Simulation summary

orthorhombic Zr₂Tc in Cmcm, No. 63 was studied in r2SCAN, where its net moment equals 0.00 μB/atom. Within r2SCAN, tetragonal Hf₂Co₂Ga in P4/mbm, No. 127 is found to have a bulk modulus of 140 GPa. A (011̄2)-oriented surface of rhombohedral Sr₃Al₂O₆ in R3̄m, No. 166 was studied in HSE06, as a correction to r²SCAN (remark: the crystal distorts in a learned potential), where its ionisation energy by HSE06 at the most stable face equals 4.40 eV and its electron affinity by HSE06 equals -0.53 eV. PdAs2O6 in P-31m was studied in r2SCAN, where its shear modulus equals 86 GPa and its Young's modulus equals 220 GPa.